| formula | case | method | saddle-point distance R(Al···N) of the bond formed in the reaction [Å] | saddle-point distance R(Cl···Al) of the bond formed in the reaction [Å] | TS bond length of the scissile Al-Cl bond [Å] |
|---|---|---|---|---|---|
| clean AlN(10-10) | reaction AlCl3(g) → AlCl2* + Cl* (dissociative adsorption; AlCl2 goes to the N atom and Cl to the Al atom) at two top atoms that face each other across a trough (bare Al and bare N), 1.23 nm² cell | r²SCAN+rVV10 | 1.93 | 2.27 | 3.84 |